Computed values

* 1T-MnSe2 (P-3m1): HSE06 hybrid DFT density of states within about 0.2 eV of the Fermi level 0.245 states/eV per atom, spin polarisation near the Fermi level 93.59 %, largest spin moment on one atom 3.776 μB [expt.: MnSe2 (pyrite, Pa-3): ordered moment 5 μB (for Mn)]
* cubic RhCoP (F-43m): r²SCAN+rVV10 density of states within about 0.2 eV of the Fermi level 0.389 states/eV per atom, mean Fermi velocity 6.824 10⁵ m/s
* hexagonal MoN (P6_3/mmc), uniaxial [0001] strain of +1.5%: BEEF-vdW density of states within about 0.2 eV of the Fermi level 0.404 states/eV per atom, energy relative to the unstrained cell 4.445 meV/atom, uniaxial stress, positive in tension 9.403 GPa
* tetragonal HgZnSn2Bi4 (I-4): r2SCAN meta-GGA density of states within about 0.2 eV of the Fermi level 0.095 states/eV per atom